Simulation summary

* near-interface Si vacancy at SiO<sub>2</sub> on Si(001) (model 3), 4.8 Å past interface 2 into silicon, position bonded to 4 Si, electron chemical potential at the Si VBM, atomic chemical potential from Si: DFT-r2SCAN (remark: one site in one model; a nearby site is lower; a lower state of another sort isn't counted; not checked against measurements) formation energy (q = 0) 3.29 eV
* oxygen adatom on the (100) face of TiN with both nitrogen and titanium in the terminating layer: optB88-vdW//rev-vdW-DF2 (remark: the same calculation in rev-vdW-DF2 missed its lab check) E<sub>form</sub> using H<sub>2</sub>O gas and H<sub>2</sub> gas as references -0.82 eV
* SiHI<sub>2</sub> on the Si-precovered (16.9 atoms nm⁻²), Si-terminated tetragonal MoSi<sub>2</sub>(112) surface, slab cell with a surface area of 1.24 nm²: rev-vdW-DF2 (remark: this method missed its lab check on clean surfaces; the surface itself rearranges; the layer rearranges into a lower form than its reference; the layer has a lower arrangement that the search missed) formation energy taking HI(g), SiH<sub>4</sub>(g) and H<sub>2</sub>(g) as reference states -2.69 eV
* WHCp adsorbed on W(110): r2SCAN+rVV10//rev-vdW-DF2 (remark: the same calculation in rev-vdW-DF2 missed its lab check) ΔE<sub>f</sub> (vs. W(s), CH<sub>4</sub>(g), H<sub>2</sub>(g)) 4.33 eV